The (010) surface of Na3Sr2CaSb2Bi in Amm2 (13.9 Å film) was studied in DFT-HSE06, where its VBM depth below vacuum equals 2.86 eV.

The (010) surface of Cs2AgVS4 in Fddd (10.5 Å film) was studied in HISS, where its VBM depth below vacuum equals 5.30 eV.

The (100) face of KNa2P in Pmmn (14.7 Å thick layer) was studied in DFT (LDA), where its VBM depth below vacuum equals 3.38 eV.

The (110) surface of MgCN2 in I-42d (15.8 Å film) was studied in DFT-HSE06 (remark: doubtful: the cells may differ in a second way, such as a distortion that only some of them made, so their differences needn't come from the stated change), where its VBM depth below vacuum equals 7.18 eV.

The (010) face of Sr6SeTe5 in C2/m (6.9 Å thick layer) was studied in HSE12s, where its VBM depth below vacuum equals 4.31 eV.

Within r2SCAN+D3(BJ)-ATM, the (100) face of In3Ga2P5 in Imm2 (8.0 Å thick layer) is found to have a VBM depth below vacuum of 5.48 eV.

Within DFT-PBEsol, the (10-10) face of alpha-uranic oxide in P-3m1 (13.0 Å thick layer) is found to have a VBM depth below vacuum of 7.39 eV.

The (001) face of SnF3 in Fm-3m (4.3 Å thick layer) was studied in DFT-PBEsol, where its VBM depth below vacuum equals 8.06 eV.

The (11-20) face of PbCd2STe2 in P3m1 (4.7 Å thick layer) was studied in DFT-PBEsol, where its VBM depth below vacuum equals 5.40 eV.

A neutral missing Br atom (VBr) in a sheet of yttrium tribromide (32 atoms per supercell) was studied in DFT-HSE06 (remark: doubtful: the cell's symmetry or starting geometry may have kept it from a lower structure), where its VBM depth below vacuum equals 3.45 eV.

A Zr dopant on a Sc site (ZrSc) in a sheet of ScSe2 (1 out of 12) was studied in r2SCAN+D3(BJ), where its VBM depth below vacuum equals 5.82 eV.

Within HSE06+D3(BJ), an atomically thin sheet of Hf2Pt3S7Se3 in Cm (2-layer slab) (remark: doubtful) is found to have a VBM depth below vacuum of 5.95 eV.

The (100) surface of Li2TlAsS4 in I-42m (13.2 Å film) was studied in rev-vdW-DF2, where its VBM depth below vacuum equals 6.03 eV.

The (10-11) face of tristrontium dibismuthide in R-3c (10.4 Å thick layer) was studied in DFT-HSE06, where its VBM depth below vacuum equals 3.65 eV.

The (11-20) face of MgCd2Hg2Te5 in R3m (4.6 Å thick layer) was studied in r2SCAN+D4, where its VBM depth below vacuum equals 5.53 eV.

Within rVV10, an atomically thin sheet of BiAsSe3 in R3m (2-layer slab) is found to have a VBM depth below vacuum of 5.67 eV.

The (001) face of GeSi3 in Pmmn (H-terminated 10.9 Å slab) was studied in DFT-PBEsol, where its VBM depth below vacuum equals 4.87 eV.

The (10-10) face of caesium manganese bromide in P6_3/mmc (13.1 Å thick layer) was studied in DFT-HSE06 (remark: not the ground state), where its VBM depth below vacuum equals 5.88 eV.

Within HSE12s, a (001)-oriented film of iron difluoride (~10 Å thick, outermost F replaced by Cl) (remark: doubtful: the result may owe much to the strain of another method's geometry) is found to have a VBM depth below vacuum of 7.35 eV.

The (010) surface of RbO2F2 in C2/m (8.8 Å film) was studied in MS-B86bl, where its VBM depth below vacuum equals 5.92 eV.

Within N12, an atomically thin sheet of silicon diphosphide is found to have a VBM depth below vacuum of 5.60 eV.

The (100) face of BaMgBiH in P4/nmm (9.4 Å thick layer) was studied in MS-B86bl, where its VBM depth below vacuum equals 3.18 eV.

The (11-20) face of NaLiO2 in P6_3/mmc (4.9 Å thick layer) was studied in HISS, where its VBM depth below vacuum equals 5.21 eV.

The (110) surface of KCuH2 in C2/m (16.6 Å film) was studied in mTASK, where its VBM depth below vacuum equals 2.40 eV.

Within DFT-PBEsol, the (100) surface of BaMgS2 in Pmmn (12.5 Å film) is found to have a VBM depth below vacuum of 4.80 eV.

Within DFT-HSE06, a (100)-oriented film of Pb4CdTe5 (roughly 8 Å in thickness, corresponding to a {322} face of the cubic parent) is found to have a VBM depth below vacuum of 4.83 eV.

The (001) face of SrH4N2 in I4_1/amd (8.2 Å thick layer) was studied in PBEsol+D3(BJ), where its VBM depth below vacuum equals 3.97 eV.

The (100) face of Sr4SbTe2Cl in I4/mmm (9.8 Å thick layer) was studied in DFT-r2SCAN, where its VBM depth below vacuum equals 3.65 eV.

Within DFT-PBEsol, the (100) face of CsRb2MgBr5 in Immm (7.9 Å thick layer) is found to have a VBM depth below vacuum of 5.07 eV.

The (11-20) surface of RbNaHg2Br6 in R-3 (10.7 Å film) was studied in DFT-r2SCAN (remark: doubtful: the cells may differ in a second way, such as a distortion that only some of them made, so their differences needn't come from the stated change), where its VBM depth below vacuum equals 7.04 eV.

The (100) face of Al2BP3 in Imm2 (9.0 Å thick layer) was studied in DFT-PBEsol, where its VBM depth below vacuum equals 5.53 eV.

The (010) face of Li3SbNi2O6 in C2/m (13.4 Å thick layer) was studied in DFT-PBEsol, where its VBM depth below vacuum equals 4.68 eV.